Computed values

formula & symmetry & theory & phonon-limited resistivity at 300 K [μΩ cm] \\
\hline
Zr2BS & P63/mmc & DFT-PBEsol & 32 \\
ScMgAu3 & I4mm & DFT (r2SCAN) & 15 \\
BiThPo & No. 129 & DFT (r2SCAN) & 27 \\
PtTe$_2$ & No. 164 & DFT (r2SCAN) & 33 \\
Mg4HgIn & Amm2 & DFT-PBEsol & 8 \\
Ti2InB2 & P-6m2 & DFT (r2SCAN) & 14 \\
AuK$_2$H$_2$ & No. 139 & DFT (r2SCAN) & 55 \\
PbPd$_4$Li$_3$ & No. 123 & DFT-PBEsol & 8 \\